Simulation summary

At the PET-OMAD-S (machine-learned potential) level, the (11-20) surface of hexagonal-diamond Ge (P63/mmc) (8.1 Å film, hydrogen-capped) shows a surface energy relative to the bulk and H2 molecules of 0.327 J/m². According to r2SCAN+rVV10, the (110) surface of zinc-blende Si0.5Ge0.5 (F-43m, #216) (9.8 Å layer with hydrogen surface passivation) (remark: doubtful: it includes the strain energy of another functional's geometry) has a surface energy relative to the bulk and H2 molecules of 0.351 J/m². According to GGA-PBEsol, the (10-10) surface of 2H-silicon carbide (8.0 Å layer with hydrogen surface passivation) (remark: doubtful: it includes the strain energy of another functional's geometry) has a surface energy relative to the bulk and H2 molecules of 0.000 J/m². At the LDA level, the (110) surface of diamond cubic silicon (9.7 Å layer with hydrogen surface passivation) shows a surface energy relative to the bulk and H2 molecules of -0.012 J/m².